formula; symmetry; case; method; remark; result
β-trisilicon tetranitride; -; (H_i–B_Si) defect complex, total magnetization (μB): 0 for q = 0, 1 for q = -1, metastable minimum for q = -1; HISS; "it has rearranged away from the named sites; one charge is never the lowest (negative U); such values missed their lab check"; "relaxation energy in charge state 0, from the equilibrium geometry of charge state -1 1.62 eV; relaxation energy in charge state -1, from the equilibrium geometry of charge state 0 1.19 eV"
baddeleyite-type hafnium dioxide; -; W_Hf, total magnetization (μB): 2 for q = -2, 1 for q = -3, metastable minimum for q = -2; r2SCAN; "one charge is never the lowest (negative U); the same atoms are lower as another defect; from an extrapolated curve; such values missed their lab check"; relaxation energy in charge state -3, from the equilibrium geometry of charge state -2 2.78 eV
alpha-quartz SiO2; P3221; Te on O's site, net spin 1 μB at charge +1 and 0 μB at charge 0; DD-r²SCAN; such values missed their lab check; "relaxation energy in charge state +1, from the equilibrium geometry of charge state 0 0.97 eV; Huang–Rhys factor in charge state +1, starting from the geometry of charge state 0 21; effective vibrational quantum ħΩ at charge +1 along the generalized coordinate Q between charge states +1 and 0 35 meV; relaxation energy in charge state 0, from the equilibrium geometry of charge state +1 0.99 eV; Huang–Rhys factor in charge state 0, starting from the geometry of charge state +1 21; effective vibrational quantum ħΩ at charge 0 along the generalized coordinate Q between charge states +1 and 0 36 meV"
4H-carborundum; -; (H_i–Be_Si) defect complex, at the k site of the Si sublattice, magnetization 1 μB (charge state 0) and 0 μB (charge state -1), metastable geometry in charge state -1; DD-r²SCAN; "from an extrapolated curve; such values missed their lab check"; "relaxation energy in charge state 0, from the equilibrium geometry of charge state -1 0.28 eV; Huang–Rhys factor in charge state 0, starting from the geometry of charge state -1 4.7"
diamond cubic Si; Fd-3m; Se on Si's site next to a vacancy of Si, net spin 2 μB at charge 0 and 1 μB at charge -1; HISS; "the spin is unsure; such values missed their lab check"; "relaxation energy in charge state 0, from the equilibrium geometry of charge state -1 0.21 eV; Huang–Rhys factor in charge state 0, starting from the geometry of charge state -1 11; effective vibrational quantum ħΩ at charge 0 along the generalized coordinate Q between charge states 0 and -1 20 meV; relaxation energy in charge state -1, from the equilibrium geometry of charge state 0 0.17 eV; Huang–Rhys factor in charge state -1, starting from the geometry of charge state 0 9.4; effective vibrational quantum ħΩ at charge -1 along the generalized coordinate Q between charge states 0 and -1 18 meV"
wurtzite GaN; P63mc; Au on Ga's site, net spin 2 μB at charge 0 and 1 μB at charge -1; HSE06; such values missed their lab check; "relaxation energy in charge state 0, from the equilibrium geometry of charge state -1 0.44 eV; Huang–Rhys factor in charge state 0, starting from the geometry of charge state -1 16; effective vibrational quantum ħΩ at charge 0 along the generalized coordinate Q between charge states 0 and -1 20 meV; relaxation energy in charge state -1, from the equilibrium geometry of charge state 0 0.45 eV; Huang–Rhys factor in charge state -1, starting from the geometry of charge state 0 16; effective vibrational quantum ħΩ at charge -1 along the generalized coordinate Q between charge states 0 and -1 21 meV"
InGaZnO4; P2/m; vacancy of O, with its cations ordered, on the O site with 1 Ga + 3 In neighbours at a mean 2.15 Å, net spin 0 μB at charge +2 and 1 μB at charge +1, in a metastable form at charge +1; r2SCAN; "one charge is never the lowest (negative U); one charge would lose its carrier to a band; from an extrapolated curve; such values missed their lab check"; "relaxation energy in charge state +1, from the equilibrium geometry of charge state +2 0.59 eV; Huang–Rhys factor in charge state +1, starting from the geometry of charge state +2 23"